{"formula": "C6H13NO3", "sg": "P-1", "xc": "r2SCAN+rVV10", "nearest neighbours (H–N) [Å]": 1.06, "nearest neighbours (C–H) [Å]": 1.09, "nearest neighbours (C–O) [Å]": 1.26}